DFT results

GaAlNP (Pmm2) (-0.5% biaxial strain in the (010) plane) was studied in DFT (PBE), where its longest distance from N to its first shell of neighbours equals 2.090 Å.
Within DFT (PBE), ordered Mg<sub>0.75</sub>Zn<sub>0.25</sub>O (P3m1, #156) is found to have a calculated smallest direct gap of 2.108 eV.